Sn4C2AsSe in P-6m2, no. 187 by PET-MAD-S 1.6 (machine-learned potential) -> lowest optical phonon frequency at Γ (imaginary shown as negative) 47.60 cm-1
V2Al in Fmmm, no. 69 by PBEsol+DMFT -> maximum long-time d-shell magnetic moment in the paramagnetic phase 0.241 μ_B, maximum short-time (τ = 0) d-shell moment 1.898 μ_B, ratio of the quasiparticle effective mass to the band mass 1.319
Ca2Sb2O7 in P2_1, no. 4 by MACE-MPA-0 (machine-learned potential) (remark: without LO-TO splitting) -> highest phonon wavenumber at q = 0 (without LO–TO splitting) 747 cm-1
RuCu2Al4 in Cmmm, no. 65 by AM05 -> near-Fermi-level density of states (DOS, window half-width ≈ 0.2 eV) 0.290 states/eV per atom
VNiGe in P-6m2, no. 187, +3% shear strain between [0001] and [1-100] by DFT (r2SCAN) -> near-Fermi-level density of states (DOS, window half-width ≈ 0.2 eV) 0.998 states/eV per atom, average vF 1.909 10⁵ m/s, energy difference ΔE with respect to the unstrained lattice 2.784 meV atom⁻¹, τ_shear 2.351 GPa
Co5Ti6 in Immm, no. 71, on the lattice of Co5Al6 by TM -> near-Fermi-level density of states (DOS, window half-width ≈ 0.4 eV) 1.084 states/eV per atom
Ga3Se2S in Immm by DFT (PBEsol) -> average volume per atom 19.2 Å³ per atom
LiLa2TaO6 in P21/c, at 3 GPa by hybrid DFT (HSE06) -> average electron effective mass 1.02 m_0
FePd2Au in R-3m, no. 166 by PET-OMat-S (machine-learned potential) -> average volume per atom 15.3 Å³ per atom
Cu6MgGe in Amm2, no. 38 by PET-OMat-S (machine-learned potential) -> vt (polycrystal) 2.040 km s⁻¹, Debye temperature (elastic) 291.4 K
hexagonal Tb2O3, -1% biaxial strain in the (0001) plane by DFT (r2SCAN) -> net magnetic moment μ 2.40 Bohr magnetons per atom
InGa3N2As2 in P3m1 by PET-OMAD-S (machine-learned potential) -> VRH shear modulus G 38.41 GPa, VRH Young's modulus 101.2 GPa, c11 139.7 GPa, c12 67.31 GPa, c13 59.42 GPa, c33 177.9 GPa
NaCdF3 in R3c, +2% uniaxial strain along [11-20], other dimensions held by DFT (PBEsol) -> strong-absorption onset (α = 10 μm⁻¹) 4.779 eV, reflectance at 589 nm 4.393 %, real refractive index (589 nm) 1.530, Im(ñ) at 589 nm 0.000, real refractive index (193 nm) 1.582, Im(ñ) at 193 nm 0.492
In2BiSbO8 in Immm by SCAN0 -> theoretical bandgap 2.21 eV
Mn5Co6Al in Cmmm by DFT (PBEsol) -> average volume per atom 11.1 Å³ per atom
Cu2ZnSnSeTe3 in Ama2, no. 40 by hybrid DFT (HSE06) (remark: doubtful) -> theoretical direct band gap 0.434 eV
Ge4Si7C in P3m1, no. 156, on the lattice of Sn4Si7C by hybrid DFT (HSE06) -> theoretical bandgap 0.00 eV
TaPd2Ni in I4/mmm by PET-OMat-S (machine-learned potential) -> c44 103.7 GPa, VRH Poisson's ratio 0.329, longitudinal sound velocity vl (polycrystalline) 5.043 km s⁻¹, vt (polycrystal) 2.547 km s⁻¹, Debye temperature (elastic) 348.5 K
Cd3Zn3SSe5 in P3m1 by PET-OMat-S+D3(BJ) (machine-learned potential) (remark: without LO-TO splitting) -> highest phonon wavenumber at q = 0 (without LO–TO splitting) 289 cm-1
TaCo5Al4 in P4/mmm, no. 123 by DFT (PBEsol) -> near-Fermi-level density of states (DOS, window half-width ≈ 0.2 eV) 0.415 states/eV per atom
Ni4ZnGaN2 in P-6m2, no. 187 by DFT (PBEsol) -> formation enthalpy 0.11 eV/atom
AgSbS16F6 in C2/c, no. 15, at 2 GPa by r2SCAN+D3(BJ) -> theoretical bandgap 2.60 eV
Pu in Fddd, no. 70, +3.6% biaxial strain in the (010) plane by DFT (r2SCAN) -> b lattice parameter 5.393 Å, D_calc 22.58 g/cm3, mean nearest-neighbour (NN) spacing 2.419 Å, shortest Pu–neighbor distance in the first coordination shell 2.419 Å, longest Pu–X distance (X = first-shell neighbor) 2.419 Å, lattice strain perpendicular to the (010) planes -3.263 %; vs observed: unstrained Pu (γ, Fddd): density = 17.14 g/cm³ (high-temperature phase)
Fe2Co3Pt in P-3m1, no. 164, +2.4% uniaxial strain along [0001] by EAM (force field) -> energy difference ΔE with respect to the unstrained lattice 5.866 meV atom⁻¹, uniaxial stress (tension positive) 6.575 GPa
PtIn4 in Im-3m, no. 229 by hybrid DFT (HSE06) -> formation enthalpy -0.18 eV/atom
Hf3Br2Cl4 in P3m1, no. 156, -2.25% biaxial strain in the (0001) plane by HSE06+D3 -> theoretical bandgap 0.97 eV
TiTe2 in P6_3/mmc, no. 194 by DFT (LDA) -> formation enthalpy -0.60 eV/atom; vs observed: TiTe2 (P-3m1): formation enthalpy = -50.9 kcal/mol
ZnGaAlSe3Te in P1, no. 1 by N12 -> average electron effective mass 0.17 m_0
FeIn2SnO6 in R-3, no. 148, spins ferromagnetic by BEEF-vdW -> formation enthalpy -1.40 eV/atom
Li3AcAs2 in P-3m1, no. 164 by SevenNet-l3i5 (machine-learned potential) -> K0 44 GPa
Be2Hf in P6/mmm, no. 191 by DFT (r2SCAN) -> a-axis length 3.778 Å, lattice parameter c 3.163 Å, D_calc 8.345 g/cm3, mean nearest-neighbour (NN) spacing 2.352 Å, shortest Be–neighbor distance in the first coordination shell 2.181 Å, longest Be–X distance (X = first-shell neighbor) 2.181 Å; vs observed: a = 3.788, c = 3.168 Å (AlB2 type), density = 8.322 g/cm³ (X-ray density)
MgLaYAl in F-43m, no. 216 by revTPSS -> near-Fermi-level density of states (DOS, window half-width ≈ 0.4 eV) 0.725 states/eV per atom